Simulation summary

* BiTa₂Se₄ (R3̄m, rhombohedral): r2SCAN+D4 ρλ along the worst axis 51.0 10⁻¹⁶ Ω m², average in-plane plasma frequency 3.92 eV
* RhTe₃ (C2/m, monoclinic): r2SCAN+D4 ρλ along the worst axis 297.4 10⁻¹⁶ Ω m², ratio of the highest to the intermediate plasma energy ħω_p 3.5
* Li3Rh (P6/mmm): r2SCAN+D4 ρλ along the worst axis 21.6 10⁻¹⁶ Ω m², ratio of the highest to the intermediate plasma energy ħω_p 1.8
* Ta2Te (P4/mmm): r2SCAN+D4 ρλ along the worst axis 211.4 10⁻¹⁶ Ω m², average in-plane plasma frequency 4.09 eV
* Mo₃NiB₃ (Cmcm, orthorhombic): a sum over the Fermi surface (r2SCAN on LDA's structure, without spin-orbit coupling) ρλ along the worst axis 15.4 10⁻¹⁶ Ω m², spin polarization of the current (negative for minority spin) 0.0 %